DFT results

crystal, system, functional, remark, result
(0001)-oriented β-Si3N4 with surface concentrations of 6.0 × 10¹⁴ OH/cm² and 6.0 × 10¹⁴ NH/cm², "surface N atom (bonded to 2 H and 2 Si; donating 2 H bonds to O; 1.3 Å below the adsorbate-free surface's top heavy atom) beside intact adsorbed BCl3, coverage = 0.67/nm2", HSE06 ΔSCF on r²SCAN+rVV10 geometries, "its lab check passed, but had no case like this; the surface is metastable, as it has a lower form; a bond of the surface opens", "core-level N 1s binding energy (from the vacuum level of the adsorbate-free surface, calibrated to one measured line) 405.77 eV; core-level N 1s binding-energy shift (relative to the substrate's own line) 2.87 eV"
"uncovered, distorted (100) face of TaN in its cubic phase", "surface N atom (bonded to 4 Ta, and to Al of the adsorbate; 0.3 Å above the adsorbate-free surface's top heavy atom) beside intact adsorbed AlMe2(OiPr), coverage = 0.65/nm2", RPBE ΔSCF on r²SCAN+rVV10 geometries, "its lab check passed, but had no case like this; the thin slab distorts; the surface is metastable, as it has a lower form; the slab is probably too thin, so it may be 0.4 eV off", "core-level N 1s binding energy (from the Fermi level, calibrated to one measured line) 397.75 eV; core-level N 1s binding-energy shift (relative to the substrate's own line) -0.70 eV"
(101) face of alpha-cristobalite SiO2 carrying 4.9 hydroxyls per square nanometre as single silanols, "N atom (in C4H13N2O3Si; bonded to 2 C and Si) of the adsorbed product of the step O-SiH(NMe2)2* + O3 → O-Si(NMe2)2(OOOH)* (earlier: SiH(NMe2)3 binds at O-H and loses NMe2 as HNMe2), coverage = 0.61/nm2", HSE06 ΔSCF on r²SCAN+rVV10 geometries, "its lab check passed, but had no case like this; the product may have lower forms", "core-level N 1s binding energy (from the vacuum level of the adsorbate-free surface, calibrated to one measured line) 404.36 eV"
"hydroxylated monoclinic HfO2(-111) slab carrying 2.3 terminal OH groups, 2.3 bridging OH groups and 2.3 H2O molecules per square nanometer of surface", "N atom (in C8H25N4Sn; bonded to 2 C and Sn, and to Hf of the surface) of reacted Sn(NMe2)4 (turned into C8H25N4Sn (with H from the slab, on Hf and O)), coverage = 0.76/nm2", PBEsol ΔSCF on r²SCAN+rVV10 geometries, "its lab check passed, but had no case like this; other products may be lower", "core-level N 1s binding energy (from the vacuum level of the adsorbate-free surface, calibrated to one measured line) 403.07 eV"
"GaN(10-10) with coadsorbed NH2 and H, one on each first-layer Ga and N atom, respectively", "surface N atom (bonded to 3 H and Ga; donating an H bond to N, donating an H bond to O; 0.1 Å above the adsorbate-free surface's top heavy atom) beside reacted acetic acid (split into C2H3O2 (with no bond to the surface) and H (on N)), coverage = 1.01/nm2", PBEsol ΔSCF on r²SCAN+rVV10 geometries, "its lab check passed, but had no case like this; other products may be lower", "core-level N 1s binding energy (from the vacuum level of the adsorbate-free surface, calibrated to one measured line) 403.77 eV; core-level N 1s binding-energy shift (relative to the substrate's own line) 2.53 eV"